Computed values

Calculations on Rb4IrO4 in I4/m with PBEsol (remark: not the ground state; doubtful) yield a theoretical largest spacing between adjacent energy levels near the Fermi level of 0.373 eV.
With r2SCAN, we obtain for a neutral O vacancy (next to 1 Ti) in BaTiO3 in Pm (30-atom cell) a theoretical largest spacing between adjacent energy levels near the Fermi level of 2.188 eV and a theoretical HOMO-LUMO energy gap ΔE_HL of 0.000 eV. Measurements on undoped BaTiO3 (tetragonal, P4mm) find a band gap of 3.3 eV.